First-principles data

MgSnSeBr2 (Cmcm) | r2SCAN+rVV10 | E_form: -1.18 eV atom⁻¹
AuSeBr (P2_1/c) | r2SCAN+D4 | E_form: -0.17 eV atom⁻¹
BaAg2TiSe4 (Cc) | r2SCAN | E_form: -1.14 eV atom⁻¹
EuPO3F (P2_1/m) | r2SCAN+rVV10 | E_form: -3.06 eV atom⁻¹
La4Ni3Zn5 (Pm) | PBE | E_form: -0.37 eV atom⁻¹
HgV4O8 (I4/m) | r2SCAN | E_form: -2.38 eV atom⁻¹
Li2IrGa (F-43m) | r2SCAN | E_form: -0.45 eV atom⁻¹
SiHS (Fdd2), non-spin-polarized | r2SCAN | E_form: -0.35 eV atom⁻¹